Calculated properties

| Crystal | System | Functional | R(B-Ge) in the transition-state geometry, new bond [angstrom] | R(H-Ge) in the transition-state geometry, new bond [angstrom] | R(B-H) in the transition-state geometry, bond broken [angstrom] | ν_i(TS), lower bound [cm^-1] |
|---|---|---|---|---|---|---|
| unpassivated, adsorbate-free Ge(001) surface, 2×1 | reaction BH3(g) → BH2* + H* (dissociative adsorption) at neighbouring atoms of two dimers in one row (bare Ge and bare Ge), 2.56 nm² cell | r²SCAN+rVV10 | 2.09 | 1.63 | 1.89 | 471 |